Simulation summary

Formula & Symmetry & Case & Method & Remark & Result \\
\hline
FeCo4Mn & P6/mmm & -1.2% uniaxial strain along [0001] & r2SCAN meta-GGA & doubtful & net moment 0.99 μB/atom \\
PdNbSi & P6$_3$/mmc & - & r2SCAN meta-GGA & - & density of states within about 0.2 eV of the Fermi level 0.474 states/eV per atom; Drude plasma energy (mean over directions) 3.239 eV; Drude plasma energy (in the basal plane) 3.103 eV; Drude plasma energy (along c) 3.495 eV; resistivity times mean free path, ρλ (mean over directions) 18.44 10⁻¹⁶ Ω m²; resistivity times mean free path, ρλ (in the basal plane) 20.23 10⁻¹⁶ Ω m² \\
Rh$_2$IrTe$_3$S$_6$ & C2/m & - & DFT-LDA & doubtful: it includes the strain energy of another functional's geometry & energy of mixing from RhTeS2 and IrTeS2 in the R-3m structure -1.142 meV/atom \\
AuNaS & Cmcm & - & r²SCAN+D4 & doubtful: it includes the strain energy of another functional's geometry & energy of formation -0.77 eV/atom \\
Cd$_2$RaAs$_2$ & P$\bar{3}$m1 & - & PET-MAD-S 1.6 (machine-learned potential) & - & volume 29.1 Å³/atom \\
Al$_2$CaSi$_2$O$_8$ & P$\bar{3}$ & - & MACE-MPA-0 (machine-learned potential) & without LO-TO splitting & top optical phonon 1135 cm-1 \\
HfSiC$_2$ & P3m1 & under uniaxial strain of +0.5% in the [0001] direction & r2SCAN meta-GGA & - & mean transverse strain -0.156 % \\
Al3CuNbTa & R3m, #160 & -1% axial strain in the [1-100] direction & PET-MAD-S 1.6 (machine-learned potential) & - & lowest optical phonon at the zone centre (negative if imaginary) 118.2 cm⁻¹ \\